Computed values

Task: estimate the r2SCAN result for an O atom (bonded to 1 In and 2 Ga; 3.40 Å from the defect) at interstitial H (charge +1; as a hydroxyl; nearest metals Ga at 2.4 Å, Ga at 2.7 Å, Zn at 2.7 Å, Ga at 2.8 Å and Ga at 3.2 Å) in amorphous InGaZnO4 (remark: such values missed their lab check; a learned potential made the glass; includes a lasting rearrangement of the glass).
Answer: C_Q (e²qQ/h) of ¹⁷O 5.16 MHz and asymmetry parameter η of the electric field gradient tensor 0.23